Calculated properties

Al-terminated CsCl-type NiAl(100) with 16.0 O atoms per nm², deposited at random and annealed, 2-sample average, 131 Å² lateral cell by r2SCAN meta-GGA → mean Al-O bond length between added atoms and substrate 1.83 Å, mean Ni-O bond length between added atoms and substrate 2.06 Å
D513 Ni2Al3(11-20) with one adsorbed O atom per cell, surface unit cell of area 135 Å² by r2SCAN meta-GGA → mean Al-O bond length between added atoms and substrate 1.77 Å, mean Ni-O bond length between added atoms and substrate 2.05 Å